{"compound": "AgAuGa2Te4", "space_group": "I-4, tetragonal", "method": "HSE06+SOC", "Seebeck coefficient at zero doping and T = 300 K [uV/K]": -638, "Seebeck coefficient at zero doping and T = 600 K [uV/K]": -341, "Seebeck coefficient at zero doping and T = 900 K [uV/K]": -227}
{"compound": "WC-type MoC", "method": "DFT (r2SCAN)", "rms atomic displacement of molybdenum per Cartesian direction at 0 K [Å]": 0.026, "rms atomic displacement of carbon per Cartesian direction at 0 K [Å]": 0.050}
{"compound": "sodium electro-sodalite (Na4Al3Si3O12)", "system": "for T = 300 K", "method": "DFT (r2SCAN)", "cubic-to-harmonic force ratio in percent at classical thermal displacements": 15, "four-phonon percentage of the total scattering rate of heat-carrying phonons": 12, "percent of lattice heat conduction due to interband phonon tunneling": 14}
{"compound": "USb2O6", "space_group": "C2/m, monoclinic", "method": "r2SCAN+rVV10", "uranium phonon band centre [cm-1]": 142, "antimony phonon band centre [cm-1]": 168, "oxygen phonon band centre [cm-1]": 409}